{"compound": "oxygen interstitial near the heterointerface of an amorphous HfO₂ film on amorphous In₂O₃", "system": "inside the amorphous HfO₂ film, 2.5 Å off interface 1, +2 state bonded to 2 hafnium and 1 oxygen, -2 state bonded to 3 hafnium", "method": "r²SCAN", "remark": "one site in one model; one charge is only metastable; includes a wider rearrangement of the stack; the defect moves or rebonds away from this site; not converged with the cell's size; its depth differs with its charge; the same calculation in HSE06 missed its lab check", "transition level above valence band of amorphous In2O3 (-1/-2) [eV]": -0.36}